Simulation summary

We ran r2SCAN on Ba2 In2 O5 (C2/c, No. 15) and found that its enthalpy of formation is -2.3 eV atom⁻¹.
When As2 Zr1 (Pnma, No. 62) is calculated with HSE06 + SOC, the intrinsic c-axis conductivity normalised by the relaxation time τ at 300 K is 26 ×10¹⁸ per Ω m s, the intrinsic c-axis conductivity normalised by the relaxation time τ at 600 K is 29 ×10¹⁸ per Ω m s and the intrinsic c-axis conductivity normalised by the relaxation time τ at 900 K is 33 ×10¹⁸ per Ω m s.